Calculated properties

r²SCAN+rVV10 gives Si2H6 on a Si(100)-(2×1) slab whose dimers each hold one NH2 and one H, with all NH2 on the same side of the row (undissociated, 0.85 molecules/nm²) (remark: at best metastable, as a reacted form is lower in r2SCAN+rVV10) a vacuum level shift on adsorption of 0.17 eV.
r²SCAN+rVV10 gives the band of the Si-N stretch of NH2 bonded to Si (mixed with the motion of the slab's own bonds; the higher in wavenumber of 2 such; 4 modes per cell) at the reacting site before the step N-H* + SiMe3(NMe2) → N-SiMe3* + HNMe2 on NH2/NH-terminated amorphous Si3N4 (4.3 NH2/nm², 4.3 NH/nm²) (cell area 1.2 nm²) (remark: such values missed their lab check in r2SCAN+rVV10; one small patch, and a learned potential made the glass) a harmonic wavenumber (intensity-weighted mean) of 863 cm-1 and a harmonic wavenumber with D in place of H of 792 cm-1.
r²SCAN+rVV10 predicts that fluorinated rutile GeO2(110), with 5.6 terminal F and 5.6 bridging F per nm², after adsorbing 7.5 HF per nm² (1.07 nm² cell) (remark: a rebuilt layer, which a real surface needn't reach; from a provisional projection; sensitive to the slab's thickness) has a mean ICOHP of the intact back bonds to Ge before the modification (lifted surface O bonded to 2 H of the added atoms) of -6.38 eV and a mean ICOHP of the intact back bonds to Ge after the modification (lifted surface O bonded to 2 H of the added atoms) of -5.13 eV.
r²SCAN+rVV10 on rescaled r²SCAN geometries gives the bound N–vacancy pair, with the vacancy on the Mo site, in Mo3Si (space group Pm-3n, cubic) (N coordination: 1 Si + 3 Mo, incl. E_f of the Mo vacancy, μ_N from N2(g), μ_Mo from elemental Mo) (remark: not checked against measurements) a solution energy (without zero-point energy) of 2.78 eV and a solution energy (with zero-point energy from r2SCAN) of 2.78 eV.
r²SCAN+rVV10 gives a bilayer of GaSe-type GaInS2 (S-In-Ga-S from the bottom) on GaSe in AbbA BccB stacking (registry given bottom first, anions in caps, strained to a shared lattice constant a) (remark: not checked against measurements) a valence band maximum relative to the vacuum above (at 0.17 of the way from Γ to K) of -5.634 eV, a share of the valence band maximum on layer 1 from the bottom of 83 %, a share of the valence band maximum on layer 2 from the bottom of 17 %, a conduction band minimum relative to the vacuum above (at Γ) of -4.077 eV, a share of the conduction band minimum on layer 1 from the bottom of 6 % and a share of the conduction band minimum on layer 2 from the bottom of 94 %.
r²SCAN gives an O atom (bonded to 2 Ga and 1 Zn; 3.07 Å from the defect) at an O vacancy with one H 2.3 Å away (charge -1; as H on metal; the missing O was bonded to 2 Ga and 1 Zn; the metals nearest to the vacant site are Ga at 1.6 Å, Ga at 1.8 Å, Zn at 2.5 Å, Zn at 2.9 Å and Zn at 3.3 Å) in amorphous gallium zinc oxide with an atomic Ga:Zn ratio of 1:5 (remark: such values missed their lab check; a learned potential made the glass; metals trap two of the electrons, and in HSE06 such forms are almost never as stable as charge +1) a quadrupole coupling C_Q of ¹⁷O of 4.55 MHz and a field-gradient asymmetry η of 0.89.
HSE06 on r²SCAN geometries gives an O atom (bonded to 1 In, 2 Ga and 1 Zn; 3.32 Å from the defect) at interstitial H (charge +1; as a hydroxyl; nearest metals Ga at 2.5 Å, In at 2.7 Å, Ga at 2.9 Å, In at 3.1 Å and Zn at 3.1 Å) in amorphous InGaZnO4 quenched at 3 K/ps (remark: such values missed their lab check; a learned potential made the glass) a quadrupole coupling C_Q of ¹⁷O of -2.04 MHz.
r²SCAN+rVV10 on rescaled rev-vdW-DF2 geometries gives a layer of atomic O on the Si-terminated ZrSi2(021) surface (axes c < a < b, 9.8 O atoms/nm²) (remark: the same calculation in rev-vdW-DF2 missed its lab check on pure metals) a mean adsorption energy per O atom (O taken from gaseous H2O minus H2, negative if exothermic) of -1.42 eV.
PBEsol at r²SCAN's lattice predicts that an aluminum substitutional on silicon paired with the carbon self-interstitial (Al(Si)–C(i)) in 4H-SiC (space group P63mc, hexagonal) (polytype 4H, total charge Q = +3, local symmetry Cs) (remark: further local modes may be missing) has a mean distance from C to 2 C neighbours (for the defect's C) of 1.344 Å and a mean distance from Al to 2 C neighbours (for the defect's Al) of 1.870 Å.
DD-PBE0 on HSE06 geometries gives P on Si's site next to a vacancy of Hf in HfSiO4 (space group I41/amd) (charge 0, spin 1/2, about C1 symmetry) (remark: this charge is never the stable one) a net spin on all the Hf atoms of -0.01 electrons, a net spin on all the O atoms of 1.01 electrons, a net spin on all the P atoms of 0.00 electrons and a net spin on all the Si atoms of -0.01 electrons.
HSE06 gives Cl on O's site next to N on O's site in monoclinic ZrO2 (space group P21/c) (charge -1, spin 1/2, on the O site with 4 Zr at a mean 2.21 Å and the O site with 3 Zr at a mean 2.09 Å, about C1 symmetry, nucleus: Cl with 3 Zr at 2.42 to 2.63 Å, 2 O at 2.63 to 2.69 Å and 1 N at 2.70 Å, part of the defect, 2.42 Å from the atom with the most spin) (remark: the isotropic part lacks core polarization; in a test radical the isotropic part was over 25% off the all-electron value) an isotropic ³⁵Cl hyperfine coupling a of -3.12 MHz and an axial ³⁵Cl hyperfine coupling b (A∥ = a + 2b) of -0.39 MHz.
binary-encounter-Bethe (BEB) theory on G0W0 levels//ωB97X-D3(BJ) gives gaseous SnCl2(thf) (name: dichloro(tetrahydrofuran)tin) (remark: not checked against measurements) an electron-impact ionization rate coefficient (Maxwellian electrons, kT = 2 eV) of 6.9e-16 m³/s, an electron-impact ionization rate coefficient (Maxwellian electrons, kT = 3 eV) of 5.5e-15 m³/s, an electron-impact ionization rate coefficient (Maxwellian electrons, kT = 5 eV) of 3.5e-14 m³/s and an electron-impact ionization rate coefficient (Maxwellian electrons, kT = 10 eV) of 1.7e-13 m³/s.
HSE06 predicts that interstitial N next to interstitial N in wurtzite AlN (space group P63mc) (charge +1, spin 1/2, about C1 symmetry, nucleus: Al with 4 N at 1.85 to 1.88 Å, 2.91 Å from the atom with the most spin) (remark: the isotropic part lacks core polarization) has an isotropic ²⁷Al hyperfine coupling a of 17.0 MHz and an axial ²⁷Al hyperfine coupling b (A∥ = a + 2b) of 2.16 MHz.
rev-vdW-DF2 + harmonic transition-state theory predicts that inward diffusion of B at the Si-terminated MnP-type RhSi(011) surface (axes b < a < c, 1.3 B atoms/nm², from its most stable site up to 2.15 Å deep to that 2.15 to 4.3 Å deep) (remark: not checked against measurements; metastable, as a structure with a displaced host atom lies lower) has a log10 of the rate constant in s⁻¹ (200 °C) of -1.6, a log10 of the rate constant in s⁻¹ (300 °C) of 1.0 and a log10 of the rate constant in s⁻¹ (400 °C) of 2.7.
B3LYP-D4/C-PCM gives the transition state in the aqueous cleavage of the Ge-Si bond of GeH3-SiH3 (a cluster model of SiGe) by water (helped by H3PO4) (3 further explicit waters, etchant at 1 mol/L, direct path with no adduct; at this point: Ge-O forms, Ge-Si breaks and 2 H transfers) a Ge-Si distance (bond to the leaving group) of 3.048 Å, a magnitude of the imaginary frequency of 1306 cm-1, a Ge-O distance (forming bond) of 2.041 Å and an angle between the forming bond and the bond to the leaving group of 165 degrees.
HSE06 on r²SCAN+rVV10 geometries gives Mg/Mo co-doped zinc-blende GaN (6.25% Mg and 2.08% Mo, as fractions of cation sites) (fully relaxed, single Ga44Mg3MoN48 SQS) (remark: not checked against measurements) a highest filled level relative to the wurtzite phase's (aligned at the anions) of -0.09 eV and a lowest empty level relative to the wurtzite phase's (aligned at the anions) of 0.21 eV.